Computed values

- Y5Si4 (space group #14): DFT (r2SCAN) highest magnetic moment on any atom 0.08 μ_B, saturation magnetic polarisation J_s 0.02 T, magnitude of the spin polarisation of the Fermi-level density of states 23 %
- Al2Te3O9 (space group #176), face: (0 0 1): a learned potential, on slabs that it relaxed and DFT didn't average surface energy of the equilibrium crystal shape from slabs relaxed with a machine-learned potential rather than DFT 0.43 J/m², percentage area of the dominant form in the equilibrium habit, from slabs optimised with a machine-learned interatomic potential and not DFT 100 %, Wulff shape flatness (MLIP-relaxed slabs, no DFT relaxation) 1.37, elongation of the Wulff construction from slabs optimized with a machine learning interatomic potential but not with DFT 1, sphericity of the equilibrium crystal shape from slabs relaxed with a machine-learning potential rather than DFT 0.85, Wulff area fraction of {001} from slabs relaxed with a machine-learned potential and not with DFT 0.00 %
- AlNdO3 (space group #74): hybrid DFT (HSE06) (remark: 4f levels left out) calculated smallest valence-to-conduction band separation at the same k-point 5.27 eV
- NiSrO2 (space group #62): QSGW calculated bandgap 4.58 eV